Calculated properties

crystal & system & method & energy barrier measured from the isolated adsorbed reactants [eV] \\
\hline
reaction Ru(CH2CHCH2)2(cod)* + O* → Ru(cyclo[CCH2CH2CHCHCH2CH2CH])(CH2CHCH2)2* + OH* on Ru(0001) & cod: 1,5-cyclooctadiene & RPBE//rev-vdW-DF2 & 1.86 \\